Computed values

r2SCAN predicts that orthorhombic tridymite (O2Si) (#20) (uniaxially strained by -0.5% along [100]) (remark: doubtful) has a hole mass (harmonic mean over directions) of 2.397 m_e.
PBEsol gives layered LiNbO2 a static permittivity of 14.5.